Simulation summary

Calculations on an O atom (of a hydroxyl; neighbours Zn at 1.90 Å (which has 4 O), In at 2.15 Å (5 O); H at 0.989 Å; 0.99 Å from the defect) at interstitial H (charge -1; as a hydroxyl; nearest metals Zn at 2.6 Å, In at 2.8 Å, In at 2.8 Å, Zn at 2.9 Å and Zn at 3.1 Å) in amorphous InGaZnO4 of low density (4.75 g/cm³) with LAK ΔSCF on r²SCAN geometries (remark: a learned potential made the glass; it may ionize in a larger cell; metals trap two of the electrons, and in HSE06 such forms are almost never as stable as charge +1; without the cell's charged background, about 0.2 eV higher per unit of positive charge) yield an oxygen 1s core-level binding energy minus its mean value in the film without defects of 0.16 eV.
Calculations on an O atom (in C10H11HfO; bonded to H and Hf; accepting an H bond from O, donating an H bond to O) of the adsorbed product of the step O-Hf(C5H5)2Cl* + H2O → O-Hf(C5H5)2(OH)* + HCl (earlier: HfCp2Cl2 binds at O-H and loses Cl as HCl) on low-cristobalite SiO₂ (101) facet terminated by single silanols at 4.9/nm² (coverage 0.61 per nm²) with PBEsol ΔSCF on r²SCAN+rVV10 geometries (remark: not checked against measurements; the product may have lower forms) yield an O 1s CLS relative to O coordinated to 2 H in an isolated H₂O molecule of -2.98 eV.